{"formula": "SrI2", "sg": "R-3m", "case": "sheet, 3 layers", "xc": "mBEEF", "mean electron mass [m_e]": 0.62}
{"formula": "Pd2 W1", "sg": "Immm", "xc": "DFT-PBEsol", "bulk modulus [GPa]": 271}
{"formula": "Ge1 Pd5 Si1 Y2", "sg": "P4mm", "xc": "DFT-HSE06", "computed band gap [eV]": 0.00}
{"formula": "2H-CuAlO2", "sg": "P63/mmc", "case": "Ag substituting for Al, 1 in 8", "xc": "M06-2X", "remark": "doubtful: the run may have ended in a false, metastable or unconverged electronic or spin state", "computed widest gap near the Fermi level [eV]": 3.414, "computed gap between filled and empty levels [eV]": 0.000, "net spin moment of the cell [μB]": 0.500, "largest spin moment on one atom [μB]": 0.219}
{"formula": "BaZrWN4", "sg": "P21/m", "case": "(100) surface, 10.9 Å film", "xc": "r²SCAN+SOC", "surface energy [J/m2]": 0.99}
{"formula": "Cu1 O1 Se1 Y1", "sg": "P4/nmm", "case": "(100) slab, 3.8 Å slab", "xc": "DFT-HSE06", "surface energy [J/m2]": 0.66}
{"formula": "Al2 Co10 Nb1 Pt2 W1", "sg": "Imm2", "xc": "optPBE-vdW", "remark": "doubtful: it includes the strain energy of another functional's geometry", "energy of formation [eV/atom]": -0.18}
{"formula": "Nb1 Pb2", "sg": "Fddd", "xc": "DFT-PBEsol", "density of states within about 0.4 eV of the Fermi level [states/eV per atom]": 0.569, "shear modulus (Hill average) [GPa]": 44.70, "Young's modulus (Hill average) [GPa]": 115.7, "Poisson's ratio (Hill average)": 0.294, "longitudinal speed of sound in a polycrystal [km/s]": 3.593, "transverse speed of sound in a polycrystal [km/s]": 1.940}
{"formula": "Co2 Fe3 Mn2", "case": "(110) surface slab, ca. 11 Å thick, in the ordered crystal's own setting, outermost Co sites occupied by Ni", "xc": "DFT-HSE06", "density of states within about 0.2 eV of the Fermi level [states/eV per atom]": 0.279, "spin polarisation near the Fermi level [%]": -1.92, "largest spin moment on one atom [μB]": 3.769}
{"formula": "ringwoodite (Mg2SiO4)", "case": "beryllium atom occupying a silicon lattice site, substituted fraction x = 1/4", "xc": "DFT-r2SCAN", "substitution energy [eV]": 7.13}
{"formula": "Ni2 Ru1 W1", "sg": "P4/mmm", "case": "neutral vacant tungsten site, 32-atom simulation cell", "xc": "DFT-r2SCAN", "density of states within about 0.4 eV of the Fermi level [states/eV per atom]": 0.824}
{"formula": "Ag1 Al1 Se2", "sg": "P-4m2", "xc": "PET-OMat-S+D3(BJ) (machine-learned potential)", "elastic constant C44 [GPa]": 19.27, "Poisson's ratio (Hill average)": 0.375, "longitudinal speed of sound in a polycrystal [km/s]": 4.023, "transverse speed of sound in a polycrystal [km/s]": 1.799, "elastic Debye temperature [K]": 208.9}
{"formula": "LiLa2FeO6", "sg": "R-3", "xc": "evGW@r²SCAN", "remark": "not the ground state", "computed widest gap near the Fermi level [eV]": 3.461, "computed gap between filled and empty levels [eV]": 3.461}
{"formula": "FeGe2", "sg": "I4/mcm", "case": "Bi substituting for Ge, 1 in 16", "xc": "DFT-HSE06", "density of states within about 0.4 eV of the Fermi level [states/eV per atom]": 0.280, "spin polarisation near the Fermi level [%]": 19.24, "net spin moment of the cell [μB]": 18.93, "largest spin moment on one atom [μB]": 2.836}
{"formula": "LiPbBr3", "sg": "P21/m", "case": "Ga substituting for Pb, 1 in 6", "xc": "MS1", "remark": "doubtful: it includes the strain energy of another functional's geometry", "substitution energy [eV]": 1.45}
{"formula": "ordered In0.8Ga0.2P", "sg": "I-4", "case": "neutral vacant indium site, supercell size: 30 atoms, reference: pure elements", "xc": "DFT-HSE06", "remark": "doubtful: it includes the strain energy of another functional's geometry", "defect formation energy [eV]": 4.92}